With r2SCAN+rVV10, we obtain for HgIn6Te4 [P-1] an elastic tensor component C44 of 8.8 GPa, an elastic tensor component C55 of 8.2 GPa, an elastic tensor component C66 of 11.7 GPa, an elastic tensor component C14 of -0.7 GPa, an elastic tensor component C15 of 2.7 GPa and an elastic tensor component C16 of -0.9 GPa.

With DFT (r2SCAN), we obtain for Ti8CN7 [Fm-3m] an elastic tensor component C11 of 601 GPa, an elastic tensor component C12 of 139 GPa and an elastic tensor component C44 of 185 GPa.

With DFT (r2SCAN), we obtain for pseudowollastonite (CaSiO3) [C2/c] an elastic tensor component C46 of 0.4 GPa.

With r2SCAN+rVV10, we obtain for Y5Bi4Se [I4/m] an elastic tensor component C16 of 19.0 GPa.

With DFT (r2SCAN), we obtain for CaLaPtZn [Amm2] an elastic tensor component C11 of 88.6 GPa, an elastic tensor component C12 of 51.8 GPa, an elastic tensor component C13 of 50.5 GPa, an elastic tensor component C22 of 81.7 GPa, an elastic tensor component C23 of 39.9 GPa and an elastic tensor component C33 of 69.0 GPa.

With DFT (r2SCAN), we obtain for Pd3Pt3Cu2 [Pmmm] an elastic tensor component C11 of 268 GPa, an elastic tensor component C12 of 173 GPa, an elastic tensor component C13 of 198 GPa, an elastic tensor component C22 of 261 GPa, an elastic tensor component C23 of 184 GPa and an elastic tensor component C33 of 268 GPa.

Calculations on Na3AgS2 [Ibam] with DFT (r2SCAN) yield an elastic tensor component C11 of 52.2 GPa, an elastic tensor component C12 of 26.3 GPa, an elastic tensor component C13 of 21.7 GPa, an elastic tensor component C22 of 50.0 GPa, an elastic tensor component C23 of 23.1 GPa and an elastic tensor component C33 of 44.9 GPa.

Calculations on V4AlC2 [Cmcm] with DFT (r2SCAN) yield an elastic tensor component C11 of 371 GPa, an elastic tensor component C12 of 153 GPa, an elastic tensor component C13 of 143 GPa, an elastic tensor component C22 of 303 GPa, an elastic tensor component C23 of 152 GPa and an elastic tensor component C33 of 352 GPa.